DFT results

Q: What does HSE06+rVV10 on r2SCAN+rVV10 geometries give for one Sr atom on free-standing monolayer h-BN with a single N vacancy (where it lands from above, in a periodic sheet of 71 atoms)?
A: The highest filled level relative to the vacuum (on the atom's side) is -3.35 eV and the lowest empty level relative to the vacuum (on the atom's side) is -2.30 eV.

Q: What does scalar-relativistic MP2 give for the isolated neutral Mg–Hf diatomic system (lowest state found, head-on (180° c.m. scattering), c.m. energies) (remark: not checked against measurements; lacks spin-orbit coupling, which matters here)?
A: The distance of closest approach (at 3 eV) is 2.067 Å, the distance of closest approach (at 10 eV) is 1.637 Å, the distance of closest approach (at 30 eV) is 1.322 Å and the distance of closest approach (at 100 eV) is 1.015 Å.

Q: What does r2SCAN-D4//ωB97X-D3(BJ) give for the gas-phase dissociative ionization e⁻ + InH2(NH3) → InH2 + NH3⁺ + 2 e⁻ (remark: not checked against measurements)?
A: The thermochemical threshold energy at 0 K is 10.56 eV.

Task: estimate the PBEsol on rescaled r2SCAN geometries result for a freestanding (100) thin film (t = 1.26 nm) of NiSi2 (nickel disilicide) in Fm-3m (atomic layers: 9, termination: Si on both faces) (remark: not checked against measurements).
Answer: excess energy over the bulk crystal (0 K, surplus atoms referred to diamond Si) 0.191 eV/atom and excess energy per nominal surface area (0 K, surplus atoms referred to diamond Si) 1.47 J/m²

Q: What does PBEsol on r2SCAN geometries give for an extra Cu atom in amorphous TiSi2O6 (mean over cells' lowest sites) (remark: not checked against measurements; a learned potential made the glass)?
A: The transition level above valence band (+2/+1) is 0.33 eV.

Task: estimate the scalar-relativistic PBE0 result for an isolated pair of neutral Be and Rb atoms (lowest electronic state found, head-on collision, by centre-of-mass energy) (remark: not checked against measurements).
Answer: distance of closest approach (at 1 eV) 2.348 Å, distance of closest approach (at 3 eV) 1.919 Å, distance of closest approach (at 10 eV) 1.420 Å, distance of closest approach (at 30 eV) 1.101 Å, distance of closest approach (at 100 eV) 0.786 Å and distance of closest approach (at 300 eV) 0.538 Å

Q: What does r2SCAN with HSE06 band edges + a polaron self-interaction correction give for a Ca substitutional on Hf in monoclinic hafnium oxide in P21/c (remark: a charge may not be stable; the host's gap may be too narrow; the carriers probably lie mostly on the host's atoms)?
A: The transition level above valence band (-1/-2) is 1.18 eV and the transition level below conduction band (-1/-2) is 4.50 eV.

Task: estimate the r2SCAN meta-GGA result for P on Si's site in ZrSiO4 in I41/amd (in its lowest form at each charge) (remark: not checked against measurements).
Answer: lowest principal value of the elastic dipole (positive if it expands the crystal) (charge -1, Fermi level at the valence band top) 5.1 eV, middle principal value of the elastic dipole (positive if it expands the crystal) (charge -1, Fermi level at the valence band top) 5.7 eV and highest principal value of the elastic dipole (positive if it expands the crystal) (charge -1, Fermi level at the valence band top) 13.9 eV

Task: estimate the r2SCAN meta-GGA result for diffusion of the N_{O}-V_{O} complex in m-zirconia (path: the lowest for long-range travel within one plane, charge +1) (remark: a rival form or path lies close; not checked against measurements).
Answer: lowest principal value of the saddle's elastic dipole less the ground state's orientation average (positive if it expands the crystal) -7.2 eV, middle principal value of the saddle's elastic dipole less the ground state's orientation average (positive if it expands the crystal) -0.3 eV and highest principal value of the saddle's elastic dipole less the ground state's orientation average (positive if it expands the crystal) 1.5 eV

Q: What does PBE0-D3(BJ) give for the gas-phase reaction TeMeF → TeMe + F (remark: spin-orbit coupling is treated only roughly)?
A: The bond dissociation enthalpy at 298 K is 338.9 kJ/mol and the reaction entropy at 298 K and 1 bar is 118 J/(mol K).

Q: What does r2SCAN meta-GGA give for a freestanding (111) thin film (t = 0.76 nm) of CoSi (cobalt monosilicide) in P213 (12-atomic-layer film with inequivalent surfaces, Co termination on top, cleaved 0.71 Å above the next Si plane, at 300 K, current parallel to [10-1], atomic-sphere projection) (remark: magnetic here, unlike the bulk, perhaps spuriously; functionals differ widely on its moments)?
A: The share of the ballistic conductance (layer 1 from the top, Co) is 13.2 %, the share of the ballistic conductance (layer 2 from the top, Si) is 3.0 %, the share of the ballistic conductance (layer 3 from the top, Co) is 39.5 %, the share of the ballistic conductance (layer 4 from the top, Si) is 0.6 %, the share of the ballistic conductance (layer 5 from the top, Co) is 4.8 % and the share of the ballistic conductance (layer 6 from the top, Si) is 1.7 %.

Q: What does r2SCAN-D4//ωB97X-D3(BJ) give for the gas-phase dissociative electron attachment e⁻ + P(vinyl)2 → P(vinyl)⁻ (rearranged) + C2H3 (remark: not checked against measurements)?
A: The thermochemical threshold energy at 0 K is 2.29 eV.

Task: estimate the r2SCAN molecular dynamics result for a primary O recoil in Si2N2O (disilicon dinitride oxide) (sinoite structure, c < b < a, PKA bonded to 2 Si, 200-atom supercell, 0 K, recoil along [0.31 -1 -0.4], 80° from the direction to a bonded neighbor, impact parameter 0.8 Å with the N atom 4.1 Å ahead).
Answer: greatest kinetic energy of any other atom (after a recoil of 11.9 eV) 1.7 eV, greatest kinetic energy of any other atom (after a recoil of 13.1 eV) 0.8 eV and greatest kinetic energy of any other atom (after a recoil of 14.3 eV) 1.2 eV

Task: estimate the HSE06 on r2SCAN geometries result for a Ga atom (neighbours O at 1.91, 1.91, 1.93, 1.94 and 2.21 Å; nearest metal Ga at 2.96 Å; 3.76 Å from the defect) at an O vacancy (charge +1; the missing O was bonded to 3 Ga; nearest metals Ga at 1.6 Å, Ga at 1.9 Å, Ga at 2.3 Å, Ga at 3.0 Å and Ga at 3.7 Å) in amorphous Ga2O3 (remark: a learned potential made the glass; this form is never the stable one in HSE06).
Answer: net s spin on the atom (in its PAW sphere) 0.003 electrons, net p spin on the atom (in its PAW sphere) 0.003 electrons and net d spin on the atom (in its PAW sphere) 0.001 electrons

Task: estimate the r2SCAN-D4/SMD//B3LYP-D4 result for H2F3⁻-mediated Si–O bond scission in the SiO2 model cluster Si(OH)F2-OSiH3 in water (with 3 extra explicit water molecules and 1 M etchant, via an associative route) (remark: this method missed its lab check).
Answer: Gibbs energy barrier at 25 °C (largest rise from the reactants or any minimum reached first) 27.7 kJ/mol and log10 of the Eyring rate per bond in s⁻¹ (25 °C, 1 mol/L of etchant) 7.9

Q: What does PBE0-D3(BJ) give for the gas-phase reaction HfCl3(OH) → HfCl3 + OH?
A: The Hf-O distance to the leaving ligand in the reactant is 1.870 Å, the total Wiberg-Mayer bond order to the leaving ligand is 1.14, the relaxed force constant of the bond that breaks is 495 N/m, the Bader charge on the leaving ligand in the reactant is -0.61 e and the electronic dissociation energy to unrelaxed fragments is 575 kJ/mol.